Computed values

a TiS(112̄0) slab [P6̄m2, #187] (film thickness 9.8 Å) was studied in PBE, where its surface energy per unit area equals 1.65 J m⁻². an InGaZnO₄(112̄0) slab [R3m, #160] (film thickness 4.9 Å) was studied in HSE06+D3(BJ) (remark: doubtful: the cells may differ in a second way, such as a distortion that only some of them made, so their differences needn't come from the stated change), where its electron affinity (EA) equals 4.12 eV. A 2D sheet of 1T-PtSSe (4-layer slab) was studied in LDA (remark: doubtful), where its electron work function equals 5.81 eV. Within PET-OMAD-S (machine-learned potential), a hexagonal CdTe(101̄0) slab (film thickness 4.0 Å) is found to have a surface energy per unit area of 0.22 J m⁻². Within PBE+D3(BJ), a sheet of 4H-NbSe2 [P-6m2] (2 layers) is found to have a near-Fermi-level density of states (DOS, window half-width ≈ 0.2 eV) of 0.861 states/eV per atom. Within RPBE, neutral V_N (site 6 of 8) in ordered Ge₀.₅Si₂.₅N₄ [Pm, #6] (28-atom simulation cell, with respect to the elemental phases) (remark: doubtful: it includes the strain energy of another functional's geometry) is found to have an energy of formation of 5.09 eV. a TiMoSi₄(001) slab [P2/c, #13] (film thickness 5.9 Å) was studied in PET-OMat-S (machine-learned potential), where its surface energy per unit area equals 1.91 J m⁻². Within PBE, the (001) surface of CoPtGeSi [P21] (5.5 Å film) is found to have a near-Fermi-level density of states (DOS, window half-width ≈ 0.2 eV) of 0.586 states/eV per atom.